Simulation summary

| Crystal | System | Theory | Remark | Initial-state chemical shift of the In 1s binding energy from its mean in the defect-free film [eV] | In 1s binding energy shift without final-state effects, relative to the same atom in the absence of the defect [eV] |
|---|---|---|---|---|---|
| amorphous In-Zn oxide (In:Zn = 2:1) | In atom (bonded to 5 O; 2.55 Å from the defect) at interstitial H (charge -1; as a hydroxyl; nearest metals In at 2.4 Å, In at 2.5 Å, Zn at 2.6 Å, In at 2.7 Å and In at 2.8 Å) | r2SCAN meta-GGA | not checked against measurements; a learned potential made the glass; it may ionize in a larger cell; metals trap two of the electrons, and in HSE06 such forms are almost never as stable as charge +1; includes a lasting rearrangement of the glass; without the cell's charged background, about 0.2 eV higher per unit of positive charge; with the core hole its sign may differ | 0.35 | 0.05 |